DFT results

Compound  System  Theory  Remark  Ionization potential [eV]
BiSb3Te6  neutral Te vacancy (site 6 of 6) in a sheet, 20-atom cell  PBEsol+D3(BJ)  doubtful  4.7